DFT results

Task: estimate the GLLB-SC result for a free-standing 2D crystal of MoSe2 (bilayer, 180° twist, Se on top of Mo).
Answer: calculated VBM–CBM gap 1.82 eV

Q: What does PET-MAD-S 1.6+D3(BJ) (machine-learned potential) give for HfSSe [P3m1]?
A: The compression modulus is 35 GPa.